SnInNb4Hf4 (Cmmm) by DFT (PBEsol) -> density of states within about 0.2 eV of the Fermi level 0.843 states/eV per atom, shear modulus (Hill average) 49.04 GPa, Young's modulus (Hill average) 131.2 GPa, Poisson's ratio (Hill average) 0.338, longitudinal speed of sound in a polycrystal 4.237 km/s, transverse speed of sound in a polycrystal 2.097 km/s
Sn2Y4N (I4/mmm) by hybrid DFT (HSE06) -> density of states within about 0.2 eV of the Fermi level 0.726 states/eV per atom
InAl2P2Sb (P3m1), +3.6% biaxial strain in the (0001) plane by DFT-LDA -> density of states within about 0.2 eV of the Fermi level 0.079 states/eV per atom, energy relative to the unstrained cell 21.37 meV/atom, mean in-plane stress, positive in tension 3.971 GPa
Pt4Ru (R-3m) by DFT (PBEsol) -> density of states within about 0.2 eV of the Fermi level 1.377 states/eV per atom, shear modulus (Hill average) 98.05 GPa, Young's modulus (Hill average) 265.1 GPa, elastic constant C11 457.4 GPa, elastic constant C12 235.6 GPa, elastic constant C13 209.2 GPa
ReGe (P2_13) by hybrid DFT (HSE06) -> density of states within about 0.2 eV of the Fermi level 0.495 states/eV per atom
Pt2PdSrO6 (Cmmm), (100) plane strained biaxially by +4.5%, remaining dimensions unchanged by DFT (r2SCAN) -> density of states within about 0.2 eV of the Fermi level 0.224 states/eV per atom, energy relative to the unstrained cell 59.37 meV/atom, mean in-plane stress, positive in tension 15.31 GPa
TaVP2 (Imm2), lattice parameters set to VMoP2 values by optB88-vdW -> density of states within about 0.2 eV of the Fermi level 0.224 states/eV per atom, mean Fermi velocity 2.697 10⁵ m/s
Ti3Cu3NbTa (P4mm) by DFT (PBEsol) -> density of states within about 0.2 eV of the Fermi level 1.009 states/eV per atom, shear modulus (Hill average) 40.88 GPa, Young's modulus (Hill average) 112.7 GPa, elastic constant C11 173.0 GPa, elastic constant C12 140.8 GPa, elastic constant C13 140.3 GPa
AgY2O2 (I4/mmm) by DFT (r2SCAN) -> density of states within about 0.2 eV of the Fermi level 0.178 states/eV per atom
RhLaSi (P4/nmm) by DFT (r2SCAN) (remark: doubtful: it relaxed to a cell whose proportions differ from the given one's by over 8%) -> density of states within about 0.2 eV of the Fermi level 0.239 states/eV per atom, shear modulus (Hill average) 36.37 GPa, Young's modulus (Hill average) 87.61 GPa, elastic constant C11 162.3 GPa, elastic constant C12 61.62 GPa, elastic constant C13 37.45 GPa
AlPtSi (F-43m), lattice parameters set to PtGaSi values by vdW-DF-cx -> density of states within about 0.2 eV of the Fermi level 0.356 states/eV per atom, mean Fermi velocity 8.865 10⁵ m/s
ScLaRu2Sn2 (P4mm) by DFT (PBEsol) -> density of states within about 0.2 eV of the Fermi level 0.608 states/eV per atom, shear modulus (Hill average) 24.74 GPa, Young's modulus (Hill average) 66.97 GPa, elastic constant C11 155.9 GPa, elastic constant C12 74.25 GPa, elastic constant C13 41.08 GPa